Calculated properties

Calculations on the removal of one surface atom as Mo(g) on Br adsorbed on clean Mo(110), coverage 7.2 nm⁻² (0.84 nm² surface cell) with RPBE//r2SCAN+rVV10 (remark: not checked against measurements; an upper bound) yield an E_removal (easiest site found, any ligands from the surface) of 6.45 eV.
With r2SCAN, we obtain for a Si dangling bond (backed by two Si and one O) with added F near the interface of HfO2/SiO2 on Si(001) (0.6 Å deep in Si, interface 1, top SiO₂/Si(001) interface) (remark: one site in one model; the site was built around H, so may be tight; a lower structure may be missing; not checked against measurements) a F binding energy for a Fermi level at the top of the Si valence band, measured from interstitial F lying 6.5 Å into the Si (positive means bound) of 2.78 eV, a BE vs. interstitial F at depth 6.5 Å in Si (E_F at Si midgap, positive = bound) of 3.28 eV and a binding energy relative to interstitial F at a depth of 6.5 Å in the Si (positive if bound) with the Fermi level at the Si conduction band minimum of 3.37 eV.
Calculations on a rutile (100) TiO₂/ZrO₂ SL (cation planes per layer: 1/3, stress: 0, space group: P2, axes: ideal rutile) with r2SCAN+rVV10 (remark: this method missed its lab check; the cell is polar, so this may be a frozen ferroelectric's response; undoped rutile TiO2 comes out much too soft) yield a polar soft-mode frequency ω_SM along a of 191 1/cm, a b-axis soft-mode frequency of 160 1/cm, a soft-mode frequency (E ∥ c) of 312 1/cm, a soft-mode share of the a-axis lattice permittivity of 0.31, a relative contribution of the soft mode to the lattice dielectric constant along b of 0.15 and a fractional soft-mode contribution to ε_ion along c of 0.80.
With ωB97X-D3(BJ), we obtain for the gas-phase reaction MoOF4 + Si(OH)(OSiH3)3 → MoO(OSi(OSiH3)3)F3 + HF (second reactant: a molecular model of a lone silanol; surface modeled: silica) (remark: the new group bends back onto the metal, which a surface may not allow) a ΔS_rxn at 298 K and 1 bar of -60.9 J/(mol K) and a zero-point energy correction to the reaction enthalpy of -2.3 kJ/mol.